Calculated properties

When orthorhombic K4Nb3O8(OH)2 [Amm2] is calculated with r²SCAN, the ΔEf is -2.40 eV atom⁻¹.
We ran r²SCAN+U on monoclinic CsMo2O2(PO4)(P2O7) [P2/c] and found that its ΔEf is -2.35 eV atom⁻¹.
When monoclinic Na2O2·2H2O [C2/m] is calculated with r²SCAN+rVV10, the ΔEf is -1.18 eV atom⁻¹.
When orthorhombic ReNiIr [Ama2] is calculated with r²SCAN, the ΔEf is -0.16 eV atom⁻¹.